Calculated properties

Calculations on Ba5Os2O9Br2 (P63/mmc) with r²SCAN yield an electrons per atom (filled shells, Br 4p) of 5.7 and a band centre from the valence band top (filled shells, Br 4p) of -3.21 eV.

Calculations on the Y-Ta-Sn compound YTaSn (P4/nmm) with r²SCAN yield an electrons per atom (filled shells, Sn 5p) of 3.1 and a band centre from the Fermi level (filled shells, Sn 5p) of -2.64 eV.